Simulation summary

crystal & symmetry & method & result \\
\hline
GaSbCl6 & P21/c & r2SCAN+rVV10 & mean electron mass 8.00 electron masses \\
Sr$_{3}$Ag$_{4}$In$_{2}$ & C2/m, no. 12 & r2SCAN meta-GGA & elastic constant (C11) 58.1 GPa; elastic constant (C12) 38.0 GPa; elastic constant (C13) 29.8 GPa; elastic constant (C22) 74.0 GPa; elastic constant (C23) 30.1 GPa; elastic constant (C33) 60.0 GPa \\
Fr$_{2}$CuBrCl$_{6}$ & I4/mmm, no. 139 & r2SCAN+rVV10 shifted to the HSE06 gap & onset of direct absorption at 10 per μm 1.48 eV; efficiency of an ideal solar cell 0.5 μm thick by direct absorption 32.3 % \\
BaMo$_{2}$(P$_{2}$O$_{7}$)$_{2}$ & C2/c, no. 15 & r2SCAN+U & elastic constant (C44) 26.4 GPa; elastic constant (C55) 64.0 GPa; elastic constant (C66) 43.3 GPa; elastic constant (C15) -3.3 GPa; elastic constant (C25) 16.0 GPa; elastic constant (C35) 21.0 GPa \\
C$_{14}$H$_{11}$N$_{2}$O$_{11}$Tb & P-1, no. 2 & r2SCAN+rVV10 & shear modulus 14.2 GPa; Young's modulus 36.6 GPa; Poisson ratio 0.29; density 2.38 g/cm³; hydrostatic bulk modulus 23.0 GPa; universal anisotropy index 3.2 \\
TiVC$_{2}$ & P6$_{3}$/mmc, no. 194 & r2SCAN meta-GGA & field gradient Vzz (Ti) 0.73 ×10²¹ V/m²; field gradient's asymmetry (Ti) 0.00; quadrupole coupling size (Ti) 4.37 MHz; highest NQR line (Ti) 0.936 MHz; field gradient Vzz (V) -2.47 ×10²¹ V/m²; field gradient's asymmetry (V) 0.00 \\
ZrNbCr$_{4}$ & F-43m, no. 216 & r2SCAN meta-GGA & absorption of a small sphere in water (400 to 700 nm) 8.5 μm²/μm³; absorption of a small sphere in water (700 to 1350 nm) 2.3 μm²/μm³ \\
ordered Ca$_{2}$In$_{0.5}$Al$_{0.5}$ & C2/c, no. 15 & r2SCAN meta-GGA & width of hyperbolic range 0.07 eV; mean interband ε2 from 800 to 2500 nm 39 \\
Sr$_{4}$Nb$_{2}$O$_{9}$ & Immm, no. 71 & r2SCAN meta-GGA & electron density of states mass 1.2 m_e; effective density of conduction states at 300 K 3.4e+19 per cm³; distance to the next conduction band 0.04 eV; hole mass 3.3 m_e; hole density of states mass 8.0 m_e; effective density of valence states at 300 K 5.7e+20 per cm³ \\
Ti$_{3}$Co$_{2}$Pd$_{2}$As$_{4}$ & Pm, no. 6 & r2SCAN meta-GGA & electrons per atom (filled shells, As 4s) 1.6; band centre from the Fermi level (filled shells, As 4s) -12.14 eV; electrons per atom (filled shells, As 4p) 3.8; band centre from the Fermi level (filled shells, As 4p) -4.29 eV \\
Ce2Cu2O2TeSe & P4mm & r2SCAN meta-GGA & magnetisation 0.15 T \\
Rb$_{3}$PtH$_{5}$ & P4/mbm, no. 127 & HSE06 hybrid DFT & theoretical band gap 3.68 eV \\
K2NaNpF6 & P21/c & r2SCAN meta-GGA & volume 17.4 Å³ per atom \\
ZrNb$_{2}$Pd$_{9}$ & I4/mmm, no. 139 & r2SCAN meta-GGA & quadrupole coupling size (Nb) 26.7 MHz; highest NQR line (Nb) 4.45 MHz \\
Ba$_{2}$UO$_{4}$ & Pbam, no. 55 & r2SCAN+U shifted to the HSE06 gap & refractive index at 589 nm (along a) 2.17; refractive index at 589 nm (along b) 2.04; refractive index at 589 nm (along c) 2.17 \\
C$_{12}$H$_{10}$ClNO$_{2}$Ru & P-1, no. 2 & r2SCAN+rVV10 & gap slope with pressure 1.4 meV/GPa; theoretical gap slope with log volume -0.02 eV; theoretical least direct gap slope with log volume 0.14 eV; hydrostatic bulk modulus 15.2 GPa \\